Computed values

| compound | space group | case | theory | remark | result |
|---|---|---|---|---|---|
| ZrPtSi | Pnma | -3% biaxial strain in the (001) plane | MACE-MPA-0 (machine-learned potential) | - | energy relative to the unstrained cell 33.82 meV/atom; mean in-plane stress, positive in tension -11.36 GPa |
| Ti2WAl5 | Pmm2 | +2% biaxial strain in the (001) plane | PET-OMat-S (machine-learned potential) | - | energy relative to the unstrained cell 6.413 meV/atom; mean in-plane stress, positive in tension 3.238 GPa |
| TiVGe$_{4}$ | F222, orthorhombic | -1.6% [100] uniaxial strain | PET-MAD-S 1.6 (machine-learned potential) | - | energy relative to the unstrained cell 2.032 meV/atom; uniaxial stress, positive in tension -2.824 GPa |
| Fe$_{7}$Co$_{5}$Ni$_{2}$ | P2/m, monoclinic | +2% (001) biaxial strain, out-of-plane dimension fixed | PET-OMat-S (machine-learned potential) | - | energy relative to the unstrained cell 10.73 meV/atom; mean in-plane stress, positive in tension 7.228 GPa |
| NiAl$_{7}$ | Cmmm, orthorhombic | -3% [100] uniaxial strain | EAM (force field) | - | energy relative to the unstrained cell 3.436 meV/atom; uniaxial stress, positive in tension -1.993 GPa |
| BaSrHfTiO$_{6}$ | Cm, monoclinic | -1% [001] uniaxial strain | GGA-PBE | doubtful: the reference from which the result counts may be unsound | energy relative to the unstrained cell 1.141 meV/atom |
| Mg$_{2}$Cu | P6$_{2}$22, hexagonal | -2% [1-100] uniaxial strain | PET-MAD-S 1.6 (machine-learned potential) | - | energy relative to the unstrained cell 2.000 meV/atom; uniaxial stress, positive in tension -1.815 GPa |
| Mn6AlGaC2 | Fm-3m | +1.6% uniaxial strain along [111], other dimensions held | CHGNet 0.3.0 (machine-learned potential) | - | energy relative to the unstrained cell 1.344 meV/atom; uniaxial stress, positive in tension 2.369 GPa |
| TaMoN$_{2}$ | C2/m, monoclinic | -2.4% [010] uniaxial strain | PET-MAD-S 1.6 (machine-learned potential) | - | energy relative to the unstrained cell 7.401 meV/atom; uniaxial stress, positive in tension -9.602 GPa |
| Sr$_{3}$Fe$_{2}$O$_{5}$ | Immm, orthorhombic | (001) in-plane biaxial strain of +0.5% | GGA-PBEsol | doubtful | energy relative to the unstrained cell 0.505 meV/atom |
| Sn3PbO4 | - | sheet, -0.8% uniaxial strain in its plane, at right angles to a shortest lattice vector | PET-MAD-S 1.6 (machine-learned potential) | - | energy relative to the unstrained cell 0.660 meV/atom; uniaxial stress, positive in tension -0.701 N/m |
| CoPd | R-3m, rhombohedral | ε = +2.25% along [0001], all other strain components zero | PET-OMat-S (machine-learned potential) | - | energy relative to the unstrained cell 6.187 meV/atom; uniaxial stress, positive in tension 6.436 GPa |
| Ta$_{2}$Nb$_{2}$CN$_{3}$ | P-6m2, hexagonal | (0001) in-plane biaxial strain of +0.8% | SevenNet-l3i5 (machine-learned potential) | - | energy relative to the unstrained cell 1.415 meV/atom; mean in-plane stress, positive in tension 2.404 GPa |
| Fe3Co2Ni7 | Pmm2 | +3.6% biaxial strain in the (001) plane | MACE-MPA-0 (machine-learned potential) | - | energy relative to the unstrained cell 19.34 meV/atom; mean in-plane stress, positive in tension 7.033 GPa |
| tungsten disulfide (WS$_{2}$) | P6$_{3}$/mmc, hexagonal | (0001) in-plane biaxial strain of +1% | PBE+D3(BJ) | - | energy relative to the unstrained cell 3.078 meV/atom; mean in-plane stress, positive in tension 2.921 GPa |
| K$_{2}$PbSnO$_{3}$ | C2, monoclinic | (001) in-plane biaxial strain of -1% | GGA-PBEsol | - | energy relative to the unstrained cell 0.937 meV/atom; mean in-plane stress, positive in tension -0.560 GPa |